Calculated properties

Calculations on Si(CH$_{3}$)(OH)$_{2}$–OSiH$_{3}$ + OH⁻(aq) (Si–O cleavage, low-k SiCOH cluster model) (extra explicit waters: 3, etchant: 1 M, mechanism: associative) with DLPNO-CCSD(T)/CBS//B3LYP-D4 plus ωB97M-V/SMD solvation (remark: this method missed its lab check; the change with temperature is unreliable) yield a decadic logarithm of the Eyring–Polanyi rate per bond in s⁻¹ at 80 °C with etchant at 1 mol dm⁻³ of 2.7.